DFT results

PBEsol run on LiPt6Cd (space group P4/mmm), Ni substituting for Cd, 1 in 4 finished: lattice constant a = 3.882 Å, lattice constant c = 7.782 Å, mean distance from the doped site to its 12 nearest neighbours = 2.727 Å, change in volume per atom = -1.534 %
PBEsol run on MoAl12 (space group Im-3), (001) surface, 11.3 Å film finished: surface energy = 1.35 J/m²
PBE+D3(BJ) run on HfSnS4 (space group C2/m) finished: volume = 22.3 Å³ per atom
LDA run on WHfMo2Se8 (space group Pmm2) (remark: doubtful: it includes the strain energy of another functional's geometry) finished: energy of mixing from WMo3Se8 and WHf3Se8 in the Pmm2 structure = 37.19 meV/atom
optB88-vdW run on MoFeP(010) surface (space group Pnma), film thickness 3.6 Å (remark: doubtful) finished: work function = 4.65 eV
PBE run on SnSiGe2 (space group I-42d), antimony substituting for germanium (SbGe), 1 of 16 replaced (remark: doubtful) finished: substitution energy = 0.57 eV
r2SCAN run on LiC (space group Immm), neutral native carbon interstitial (C_i), 32-atom simulation cell, C-rich chemical potentials (remark: doubtful: it includes the strain energy of another functional's geometry) finished: defect formation energy = 2.07 eV
PBE run on Hf5Sb4 (space group P63/mcm), tungsten substituting for hafnium (WHf) (14-fold site), 1 of 20 replaced finished: lattice constant a = 8.769 Å, lattice constant c = 5.878 Å, mean distance from the doped site to its 14 nearest neighbours = 3.192 Å, change in volume per atom = -0.639 %